According to r2SCAN, the Mo-B pair (Mo on Cu's site and interstitial B) in copper (Cu) [Fm-3m] (separated by 4.11 Å, 1 host atom adjacent to both, 6 Cu around B, 108-site supercell) (remark: not checked against measurements; the lone B has another site of nearly the same energy) has a binding energy of the complex (positive if association is favoured) of 0.019 eV.
At the rev-vdW-DF2 level, CH₃NH₂ on the mixed cobalt/silicon-terminated CoSi (100) surface shows a vibrational zero-point energy change accompanying adsorption of 0.1 eV, a net adsorbate charge (Bader partitioning of the electron density) of 0.13 e, a ΔΦ_ads at an area of 1.17 nm² per adsorbate of -0.79 eV and a highest-frequency harmonic mode of the adsorbate of 3391 1/cm.